Simulation summary

H/Si(100)-(2×1) at 1 ML coverage (one H on each dimerized Si), gain peak (mostly the C-C stretch of CH bonded to two C) in the infrared difference spectrum (after less before, reacting groups only, field normal to the surface, 20 cm-1 line width) of the step Si-H* + SiPh(OMe)3 → Si-SiPh(OMe)2* + MeOH, 1.2 nm² cell by r2SCAN+rVV10 (remark: not checked against measurements; the product may have lower forms) → increase in infrared intensity per cell (equivalent single line of the same height) 6.8 km/mol
hydroxylated α-Al2O3(0001) surface with 15.3 bridging OH groups per nm², gain peak (mostly the O-H stretch of hydrogen-bonded OH bonded to two Al and Hf; the higher in wavenumber of 2 such) in the infrared difference spectrum (after less before, reacting groups only, field normal to the surface, 20 cm-1 line width) of the step O-H* + HfBr4 → O-HfBr3* + HBr, 1.4 nm² cell by r2SCAN+rVV10 (remark: not checked against measurements; the product may have lower forms) → increase in infrared intensity per cell (equivalent single line of the same height) 6.5 km/mol